DFT results

BeHg3S4 in P1, triclinic, antimony replacing mercury (Sb_Hg) (site 3 of 3), 1 in 12; hybrid DFT (HSE06) (remark: doubtful: it includes the strain energy of another functional's geometry); ΔE_sub 1.74 eV
BaSn3O4 in P-62c, hexagonal, gold replacing tin (Au_Sn), 1 in 12; PET-OMat-S (machine-learned potential); ΔE_sub 3.03 eV
TaV2SnS8 in P2/m, monoclinic, aluminum replacing vanadium (Al_V) (site 2 of 2), 1 in 4; r²SCAN+D3(BJ)-ATM (remark: doubtful: it includes the strain energy of another functional's geometry); ΔE_sub 0.30 eV
HfTi4C2N3 in R3m, rhombohedral, niobium replacing titanium (Nb_Ti) (site 3 of 4), 1 in 16; DFT-PBEsol; ΔE_sub 0.92 eV
AgCN4H4 in P-1, triclinic, cadmium replacing silver (Cd_Ag), 1 in 4; HSE06+D3(BJ) (remark: doubtful: it includes the strain energy of another functional's geometry); ΔE_sub 0.50 eV
9R-BaRuO3 in R-3m, rhombohedral, sodium replacing barium (Na_Ba) (site 2 of 2), 1 in 6; r²SCAN+SOC (remark: doubtful: it includes the strain energy of another functional's geometry); ΔE_sub 3.74 eV
ilmenite-type NiTiO3, lanthanum replacing titanium (La_Ti), 1 in 8; DFT (r2SCAN) (remark: not the ground state); ΔE_sub 2.57 eV
GdTl9Te6 in I4/m, tetragonal, mercury replacing thallium (Hg_Tl) (9-fold site), 1 in 18; hybrid DFT (HSE06) (remark: doubtful: it includes the strain energy of another functional's geometry); ΔE_sub 0.96 eV
Hf3Ir2CuAl3 in P31m, Pt substituting for Ir, 1 in 6; DFT (LDA) (remark: doubtful: it includes the strain energy of another functional's geometry); ΔE_sub -0.26 eV
Hf2CuAs4 in P-4m2, tetragonal, silver replacing copper (Ag_Cu), 1 in 4; DFT-PBEsol; ΔE_sub 0.62 eV
Ti2Ir3Rh3 in P-6m2, Mn substituting for Ti (site 2 of 2), 1 in 6; DFT-PBEsol; ΔE_sub 2.05 eV
Rb2Ba3Cu2Sb2S10 in P-1, Cl substituting for S (next to 1 Sb), 1 in 20; SevenNet-l3i5 (machine-learned potential); ΔE_sub -1.09 eV
HfSi2 in C2/c, monoclinic, silver replacing hafnium (Ag_Hf), 1 in 10; MACE-MPA-0 (machine-learned potential); ΔE_sub 4.18 eV
La3IrPt2 in C2/m, monoclinic, palladium replacing platinum (Pd_Pt) (site 2 of 2), 1 in 12; DFT (r2SCAN); ΔE_sub 0.81 eV
In2Ga4PAs5 in Cm, Pb substituting for In (next to 2 As and 2 P), 1 in 6; DFT-PBEsol; ΔE_sub 1.35 eV
Cd4Zn4S7Se in P3m1, trigonal, gallium replacing zinc (Ga_Zn) (site 3 of 4), 1 in 12; MACE-MPA-0 (machine-learned potential); ΔE_sub 0.59 eV